DFT-LDA run on NiCu4Sn in F-43m finished: density of states within about 0.2 eV of the Fermi level = 0.576 states/eV per atom
r²SCAN+SOC run on Ta2MoLi in P4/mmm finished: formation energy = 0.24 eV per atom
DFT (PBEsol) run on Ta2C in Fd-3m finished: density of states within about 0.4 eV of the Fermi level = 0.657 states/eV per atom
PET-OMat-S (machine-learned potential) run on Nb3V2CN4 in P3m1 finished: lowest optical phonon at the zone centre (negative if imaginary) = 105.9 cm⁻¹
r²SCAN+D3(BJ)+SOC run on Hf2PdPt3 in P4mm finished: formation energy = -1.03 eV per atom
PET-MAD-S 1.6 (machine-learned potential) run on Sn2GeSi6C in Cm finished: bulk modulus = 82 GPa
DFT (PBEsol) run on NbCuNi6 in Cmmm, -2% biaxial strain parallel to (001) finished: density of states within about 0.2 eV of the Fermi level = 0.999 states/eV per atom, energy relative to the unstrained cell = 10.41 meV/atom, mean in-plane stress, positive in tension = -7.599 GPa
DFT (r2SCAN) run on BeSe (beryllium selenide) in P42/mnm, uniaxial strain ε = -2% along [001] finished: lowest optical phonon at the zone centre (negative if imaginary) = 41.82 cm⁻¹, mean lattice thermal conductivity at 300 K = 40.87 W/(m K), lattice thermal conductivity across the c axis at 300 K = 32.97 W/(m K), lattice thermal conductivity along the c axis at 300 K = 56.66 W/(m K), mean lattice thermal conductivity at 300 K with a single isotope of each element = 52.16 W/(m K)
SCAN+rVV10 run on YCrO3 in R-3c (remark: not the ground state) finished: net magnetic moment = 0.60 μB per atom
DFT (PBEsol) run on BaNa2SnS2Se2 in C2 finished: computed smallest direct gap = 2.140 eV
MACE-MPA-0 (machine-learned potential) run on ScAlO3 (scandium aluminate) in P21/m, -1.5% biaxial strain parallel to (100) finished: energy relative to the unstrained cell = 4.223 meV/atom, mean in-plane stress, positive in tension = -3.726 GPa
PBEsol+SOC run on MgLa3N in Pm-3m finished: density of states within about 0.2 eV of the Fermi level = 0.884 states/eV per atom
DFT (PBEsol) run on HfRh2Ga in I4/mmm (remark: doubtful) finished: Drude plasma energy (in the basal plane) = 1.918 eV
DFT (r2SCAN) run on InAl2PAs2 in P3m1 finished: elastic Debye temperature = 361.9 K
SevenNet-0 (machine-learned potential) run on L21 TaCo2Al, -1.5% biaxial strain parallel to (001) finished: volume = 13.2 Å³ per atom
DFT (PBEsol) run on Sr4SeTeS2 in Cmmm finished: static dielectric constant = 13.8
DFT (r2SCAN) run on γ-titanium aluminide in P4/mmm, uniaxial strain ε = -1% along [001] (remark: without LO-TO splitting) finished: highest zone-center phonon frequency = 320 cm⁻¹
DFT (r2SCAN) run on SrHfSi2O7 in Cmcm finished: density = 5.065 g/cm³, mean distance to the nearest neighbour = 1.731 Å, lattice constant a = 5.476 Å, lattice constant b = 14.44 Å, lattice constant c = 7.202 Å, mean distance from the Hf site to its first shell of neighbours = 1.838 Å
hybrid DFT (HSE06) run on VCu2 in Immm finished: transverse speed of sound in a polycrystal = 2.450 km/s, elastic Debye temperature = 358.1 K
hybrid DFT (HSE06) run on SnPb3F4Br4 in Cm (remark: doubtful: it includes the strain energy of another functional's geometry) finished: energy of mixing from SnFBr and PbFBr in the P21/m structure = -0.941 meV/atom
revM11 run on BaSr2Tl3Sn3H3 in R3 (remark: doubtful) finished: computed band gap = 3.46 eV
BEEF-vdW run on CuO2F6 in P-1, at 1 GPa finished: largest spin moment on one atom = 0.408 μB
r²SCAN+rVV10 run on CrRh2 in P63/mmc finished: formation energy = -0.01 eV per atom
hybrid DFT (HSE06) run on VPb2I6 in C2/m finished: net magnetic moment = 0.33 μB per atom
r²SCAN+SOC run on CdZnSi2Sb3P in P1 finished: volume = 26.4 Å³ per atom
hybrid DFT (HSE06) run on ordered TiCd0.75Hg0.25 in I4/mmm (remark: without LO-TO splitting) finished: highest zone-center phonon frequency = 224 cm⁻¹
hybrid DFT (HSE06) run on ordered Cd0.6Mg0.4Se in R3m finished: computed smallest direct gap = 1.938 eV
LAK run on Mg4NbPN6 in Cm finished: hole mass (harmonic mean over directions) = 1.675 m_e
r²SCAN+D3(BJ)-ATM run on BeHgS2 in Cm finished: computed smallest direct gap = 1.485 eV
PET-MAD-S 1.6 (machine-learned potential) run on Ga4InAl2N7 in R3m finished: bulk modulus = 244 GPa
DFT (r2SCAN) run on Cs3Au2Cl in Immm finished: formation energy = -0.95 eV per atom
MGGAC run on PbSi3O8 in P2/m finished: computed band gap = 2.22 eV